Computed values

WC gives monoclinic Ba4Mg4Bi2SbAsH4 (Pm, no. 6) an energy of mixing from Ba2Mg2BiSbH2 and Ba2Mg2BiAsH2 in the P21/m structure of 2.114 meV/atom.